Calculated properties

r2SCAN gives La4 Pt3 (R-3c) a density of 9.70 g/cm³, an energy above competing phases of -6 meV/atom, a cohesive energy of 5.81 eV/atom and a states at Fermi level of 0.82 per eV per atom.
r2SCAN gives a Hf1 K4 O4(110) slab (P-1) a surface energy of 0.41 J/m².
HSE06 predicts that AgReO4 (I41/a) has a calculated least direct gap of 3.57 eV and a calculated band gap with spin-orbit coupling of 3.35 eV.
r2SCAN predicts that the (100) surface of ZrTaN3 (Pnma) has an adsorption energy of whole H2 in r2SCAN of -0.12 eV.
r2SCAN gives Nb3 Te4 (P63/m) a net magnetic moment of 0.00 μB per atom.
r2SCAN predicts that a Co1 Ta1(0001) slab (R-3m) (remark: on the TaCo side of (0001), O next to Ta, H to Co and Ta) has a barrier to splitting adsorbed H2O in r2SCAN of 0.40 eV, an energy of H2O's fragments side by side in r2SCAN of -2.53 eV and a transition-state energy for splitting H2O in r2SCAN of -0.634 eV.
the study of a defect (r2SCAN+rVV10, against HSE06's band edges) gives beryllium in an interstitial position in Bi1 Sb1 Te3 (P2/m) a defect's formation energy in mid-gap, under the growth that favours it of 1.14 eV and an interstitial's formation energy in mid-gap, from its element of 0.44 eV.
r2SCAN+rVV10 gives the (1-10) surface of CdC2O2N2H6I2 (P-1) a surface energy of 0.22 J/m².
HSE06 gives Li1 Ni1 O4 Sb1 (P4122) a volume of 11.1 Å³ per atom.
r2SCAN gives Au1 In3 Mg6 (P21/m) a formation energy of -0.22 eV per atom.
r2SCAN predicts that Dy1 Na1 O2 (C2/c) has a bulk modulus of 104 GPa.
r2SCAN+U gives Mg3 O36 Pb1 V16 (I4) a formation energy of -2.46 eV per atom.
r2SCAN+rVV10 predicts that TlAgS (Pnma) has a net magnetic moment of 0.00 μB per atom.
r2SCAN+rVV10 gives Cd7 Pt1 Sb16 (I222) a formation energy of 0.01 eV per atom.
the study of doping limits (r2SCAN, against HSE06's band edges) predicts that monoclinic lithium carbonate has a n-type doping limit below the conduction-band bottom of 1.73 eV and a p-type doping limit above the valence-band top of 1.12 eV.
r2SCANh gives Cd1 O28 Ta8 Zn7 (C2) a formation energy of -2.50 eV per atom.
r2SCAN gives an Al1 Pt2 Y6(100) slab (Immm) (remark: on (100), next to Y) a barrier to splitting adsorbed CH4 in r2SCAN of 0.56 eV, a barrier to splitting gaseous CH4 in r2SCAN of 0.392 eV and a transition-state energy for splitting CH4 in r2SCAN of 0.39 eV.
r2SCAN+rVV10 gives Ag5 Ba2 Sn3 (P4mm) a density of 7.42 g/cm³, an energy above competing phases of 45 meV/atom, a cohesive energy of 3.43 eV/atom and a states at Fermi level of 0.26 per eV per atom.
HSE06 predicts that Al2GeO5 (Pnnm) has a net magnetic moment of 0.00 μB per atom.
r2SCAN gives O8 Pb2 Te3 (Cmcm) a formation energy of -1.20 eV per atom.
r2SCAN gives a B1 Ni1 Ta4(101) slab (P4/mcc) (no spin) a surface energy of 3.15 J/m².
r2SCAN gives 4H hexagonal perovskite barium rhodate an elongation of the equilibrium shape of 1.23, a flatness of the equilibrium shape of 1, a share of the equilibrium shape on its main form of face of 43 %, a mean surface energy of the equilibrium shape of 1.02 J/m², a formation energy of a 5 nm particle of -1.738 eV per atom and a sphericity of the equilibrium shape of 0.94.
r2SCAN+rVV10 predicts that Ca1 In1 Pt1 (Pnma) has a net magnetic moment of 0.00 μB per atom.
r2SCAN gives C54 titanium disilicide (Fddd) a net magnetic moment of 0.00 μB per atom.